Simulation summary

HISS gives substitutional F at the O site in low-density amorphous InGaZnO4 (ρ = 5.24 g/cm³) (E_F = E_CBM, μ referenced to ½F2 and ½O2) (remark: a learned potential made the glass; not checked against measurements; some of its traps are shallow in r2SCAN, and may ionise in a larger cell) a site-to-site variation (standard deviation) of ΔH_f for the defect with charge -1 of 0.40 eV.